Simulation summary

[WC] tetragonal Hf3Pd5 intermetallic (P4/mmm) (remark: doubtful: it includes the strain energy of another functional's geometry): formation energy from the elements = -0.81 eV/atom
[HSEsol] Rh6BSn4 (P63/mmc), neutral Rh vacancy, 44-atom cell: DOS within ~0.4 eV of EF = 0.211 states/eV per atom
[BLYP] monoclinic ordered Hg0.5Zn0.5S0.75Se0.25 (Cm), point defect Bi_Se, 1 out of 4 (remark: doubtful): net spin magnetization integrated over the cell = 0.180 μ_B, maximum site-projected spin moment = 0.076 μ_B
[PET-OMat-S (machine-learned potential)] MnPt2Se6 (manganese platinum selenide), point defect P_Se (next to 1 Mn and 2 Pt) in a sheet, 1 out of 18: substitution energy E_sub = 0.87 eV
[DFT-PBEsol] tetragonal ScRu4Sn3 intermetallic (I4/mmm): bulk modulus = 196 GPa
[DFT-HSE06] trigonal Sc2Hf3N4 (scandium hafnium nitride) (P-3m1), (10-10) slab, film thickness 11.0 Å (remark: doubtful: it includes the strain energy of another functional's geometry): surface formation energy = 2.75 J/m^2
[DFT (LDA)] rhombohedral MgSc4PdCu2 intermetallic (R-3m), (11-20) slab, film thickness 9.3 Å: calculated E_gap = 0.00 eV
[WC] tetragonal MnFe8 intermetallic (I4/mmm), (110) slab, film thickness 11.8 Å: magnetic moment = 2.00 μB/atom
[PET-OMat-S (machine-learned potential)] hexagonal Au2Bi3 intermetallic (P6_3/mmc), point defect V_Bi× (6-fold site), gold-rich, 30 atoms/cell: formation energy E_f = 0.76 eV
[DFT-HSE06] Pt4Ni5 (C2/m): magnetic moment = 0.71 μB/atom
[DFT-HSE06] rhombohedral BaPtAl2 intermetallic (R3m), point defect V_Al× (site 2 of 2), 32-site supercell, all Δμ = 0 relative to the elemental phases (remark: doubtful: it includes the strain energy of another functional's geometry): formation energy E_f = 1.22 eV
[TPSS] Cs2ZrCl6 (Fm-3m), (111) surface, 12.0 Å film (remark: doubtful: it includes the strain energy of another functional's geometry): surface formation energy = 0.03 J/m^2
[r2SCAN+D3(BJ)] monoclinic HfTe3 (hafnium telluride) (P2_1/m), point defect Zr_Hf, 1 out of 8: DOS within ~0.4 eV of EF = 0.296 states/eV per atom
[DFT-HSE06] hexagonal Ti2Sn intermetallic (P6_3/mmc), point defect Ca_Sn, 1 out of 12 (remark: doubtful: the average over energy may be far from the value at the Fermi level itself, and can even change the other way): DOS within ~0.4 eV of EF = 0.506 states/eV per atom
[DFT-HSE06] rhombohedral RbScTe2 (rubidium scandium telluride) (R-3m), (11-20) slab, film thickness 6.4 Å: calculated direct gap Eg,dir = 1.698 eV
[MACE-MPA-0 (machine-learned potential)] rhombohedral Mg2Ni3B (magnesium nickel boride) (R-3m), point defect V_Mg×, 24-site supercell, all Δμ = 0 relative to the elemental phases: formation energy E_f = 1.36 eV
[SG4] TaPt2SSe5 (Cm), sheet, 2 layers: DOS within ~0.2 eV of EF = 0.460 states/eV per atom
[vdW-DF3-opt1] monoclinic KTlS (potassium thallium sulfide) (P2_1/m), (100) slab, film thickness 5.6 Å: VBM depth below vacuum = 3.62 eV
[DFT-PBEsol] tetragonal Ta2NbAl2 intermetallic (P4/mbm), (100) slab, film thickness 13.9 Å: surface formation energy = 2.75 J/m^2
[DFT-HSE06] orthorhombic HfCuGaAl intermetallic (Pmmm), point defect H_i×, 32-site supercell, all Δμ = 0 relative to the elemental phases (remark: doubtful: it includes the strain energy of another functional's geometry): formation energy E_f = 0.18 eV
[DFT-r2SCAN] orthorhombic CaH2F4 (Fddd), (010) slab, film thickness 7.5 Å: surface formation energy = 0.50 J/m^2
[DFT-PBEsol] orthorhombic Bi4Se3O4 (Amm2): formation energy from the elements = -0.90 eV/atom
[HISS] trigonal Mn2Fe5Co intermetallic (P3m1): calculated E_gap = 0.00 eV
[DFT-PBEsol] monoclinic Y5ScN6 (yttrium scandium nitride) (C2/m), (010) slab, film thickness 15.3 Å: surface formation energy = 2.28 J/m^2